Simulation summary

We ran derived from AMSET without the carriers' screening of phonons (r2SCAN's bands fitted to HSE06's, with spin-orbit coupling), and from the phonons' Boltzmann equation (r2SCAN+rVV10) on Ca5Sb2Te2 (Cmce) and found that its maximum p-type thermoelectric figure of merit at 600 K (κL scaled from 300 K) is 0.28. When Cu2CdSiTe2Se2 (Fmm2) is calculated with derived from AMSET without the carriers' screening of phonons (r2SCAN's bands fitted to HSE06's, with spin-orbit coupling), and from the phonons' Boltzmann equation (r2SCAN+rVV10), the maximum p-type thermoelectric figure of merit at 600 K (κL scaled from 300 K) is 0.48. We ran derived from AMSET without the carriers' screening of phonons (r2SCAN's bands fitted to HSE06's, with spin-orbit coupling), and from the phonons' Boltzmann equation (r2SCAN) on rock-salt indium mononitride (Fm-3m) and found that its maximum p-type thermoelectric figure of merit at 600 K (κL scaled from 300 K) is 0.62. When ScSbTe3 (Pnma) is calculated with derived from AMSET without the carriers' screening of phonons (r2SCAN's bands fitted to HSE06's, with spin-orbit coupling), and from the phonons' Boltzmann equation (r2SCAN+rVV10), the maximum p-type thermoelectric figure of merit at 600 K (κL scaled from 300 K) is 0.52. When PbZnTe2 (R3m) (temperature: 300) is calculated with derived from AMSET without the carriers' screening of phonons (r2SCAN's bands fitted to HSE06's, with spin-orbit coupling), and from the phonons' Boltzmann equation (r2SCAN+rVV10), the maximum p-type thermoelectric figure of merit at 600 K (κL scaled from 300 K) is 0.29. We ran derived from AMSET without the carriers' screening of phonons (r2SCAN's bands fitted to HSE06's, with spin-orbit coupling), and from the phonons' Boltzmann equation (r2SCAN+rVV10) on TlLaSe2 (Fd-3m) (temperature: 300) and found that its maximum p-type thermoelectric figure of merit at 600 K (κL scaled from 300 K) is 0.51. When SbSiTe3 (R-3) (temperature: 300) is calculated with derived from AMSET without the carriers' screening of phonons (r2SCAN's bands fitted to HSE06's, with spin-orbit coupling), and from the phonons' Boltzmann equation (r2SCAN+rVV10), the maximum p-type thermoelectric figure of merit at 600 K (κL scaled from 300 K) is 0.72. When Hg2CdZnS4 (I-42m) (temperature: 300) is calculated with derived from AMSET without the carriers' screening of phonons (r2SCAN's bands fitted to HSE06's, with spin-orbit coupling), and from the phonons' Boltzmann equation (r2SCAN+rVV10), the maximum p-type thermoelectric figure of merit at 600 K (κL scaled from 300 K) is 0.77. When silver diphosphide (P21/c) (temperature: 300) is calculated with derived from AMSET without the carriers' screening of phonons (r2SCAN's bands fitted to HSE06's, with spin-orbit coupling), and from the phonons' Boltzmann equation (r2SCAN), the maximum p-type thermoelectric figure of merit at 600 K (κL scaled from 300 K) is 1.61. We ran derived from AMSET without the carriers' screening of phonons (r2SCAN's bands fitted to HSE06's, with spin-orbit coupling), and from the phonons' Boltzmann equation (r2SCAN) on CsNbWTe4 (Pbcm) (temperature: 300) and found that its maximum p-type thermoelectric figure of merit at 600 K (κL scaled from 300 K) is 0.41. We ran derived from AMSET without the carriers' screening of phonons (r2SCAN's bands fitted to HSE06's, with spin-orbit coupling), and from the phonons' Boltzmann equation (r2SCAN+rVV10) on rhombohedral dibismuth tritelluride (R-3m) (temperature: 300) and found that its maximum p-type thermoelectric figure of merit at 600 K (κL scaled from 300 K) is 0.66. When α-ruthenium tetraphosphide (temperature: 300) is calculated with derived from AMSET without the carriers' screening of phonons (r2SCAN's bands fitted to HSE06's, with spin-orbit coupling), and from the phonons' Boltzmann equation (r2SCAN), the maximum p-type thermoelectric figure of merit at 600 K (κL scaled from 300 K) is 0.36. We ran derived from AMSET without the carriers' screening of phonons (r2SCAN's bands fitted to HSE06's, with spin-orbit coupling), and from the phonons' Boltzmann equation (r2SCAN) on Ag3Cu3P2S8 (P1) and found that its maximum p-type thermoelectric figure of merit at 600 K (κL scaled from 300 K) is 0.68. When MgCd3Sb4 (Pc) (temperature: 300) is calculated with derived from AMSET without the carriers' screening of phonons (r2SCAN's bands fitted to HSE06's, with spin-orbit coupling), and from the phonons' Boltzmann equation (r2SCAN+rVV10), the maximum p-type thermoelectric figure of merit at 600 K (κL scaled from 300 K) is 0.7. When Ag2CdSiTe4 (I-4) (temperature: 300) is calculated with derived from AMSET without the carriers' screening of phonons (r2SCAN's bands fitted to HSE06's, with spin-orbit coupling), and from the phonons' Boltzmann equation (r2SCAN), the maximum p-type thermoelectric figure of merit at 600 K (κL scaled from 300 K) is 1.13. When ordered Hg0.75Zn0.25S (I-42m) (temperature: 300) is calculated with derived from AMSET without the carriers' screening of phonons (r2SCAN's bands fitted to HSE06's, with spin-orbit coupling), and from the phonons' Boltzmann equation (r2SCAN+rVV10), the maximum p-type thermoelectric figure of merit at 600 K (κL scaled from 300 K) is 1.43. When CdTe (P6422) is calculated with derived from AMSET without the carriers' screening of phonons (r2SCAN's bands fitted to HSE06's, with spin-orbit coupling), and from the phonons' Boltzmann equation (r2SCAN+rVV10), the maximum p-type thermoelectric figure of merit at 600 K (κL scaled from 300 K) is 0.69. When GeSbTe3 (R-3) (temperature: 300) is calculated with derived from AMSET without the carriers' screening of phonons (r2SCAN's bands fitted to HSE06's, with spin-orbit coupling), and from the phonons' Boltzmann equation (r2SCAN+rVV10), the maximum p-type thermoelectric figure of merit at 600 K (κL scaled from 300 K) is 0.99. When NiGeS (P213) (temperature: 600, bands: hse06, carriers: holes, doping: 19) is calculated with derived from AMSET without the carriers' screening of phonons (r2SCAN's bands fitted to HSE06's, with spin-orbit coupling), and from the phonons' Boltzmann equation (r2SCAN+rVV10), the maximum p-type thermoelectric figure of merit at 600 K (κL scaled from 300 K) is 0.74.